Computed values

Rh(111) surface carrying 4.0 adsorbed nitrogen atoms per nm², with no termination before adsorption, surface unit cell of 0.75 nm² | r2SCAN+rVV10 (remark: its electronic state is in doubt; r2SCAN+rVV10's magnetism here may be an artefact; this method missed its lab check on level shifts) | work function 5.65 eV | change in work function from the unmodified surface 0.41 eV
Ru(101̄0) surface carrying 4.4 adsorbed bromine atoms per nm², with no termination before adsorption, surface unit cell of 0.92 nm² | RPBE//r2SCAN+rVV10 (remark: r2SCAN+rVV10 missed its lab check on level shifts; r2SCAN+rVV10's magnetism here may be an artefact) | work function 4.94 eV | change in work function from the unmodified surface 0.38 eV
an adlayer of atomic C on Al-terminated D023-ZrAl3(110), 1.47 nm² cell | rev-vdW-DF2 (remark: the surface itself rearranges; at best metastable in rev-vdW-DF2; lies above a mixture of thinner and denser layers in rev-vdW-DF2; may be far too high, as forms that rebuild the surface were set aside) | work function (8.2 per nm²) 4.03 eV | mean Bader charge per adsorbate (8.2 per nm²) -2.75 e
η2-CuAl(001) (Al/Cu-terminated, axes b < c < a) with a CN adlayer, 1.23 nm² surface supercell | rev-vdW-DF2 | work function (0.8 per nm²) 4.29 eV | mean Bader charge per adsorbate (0.8 per nm²) -1.06 e | work function (4.1 per nm²) 4.91 eV | mean Bader charge per adsorbate (4.1 per nm²) -1.02 e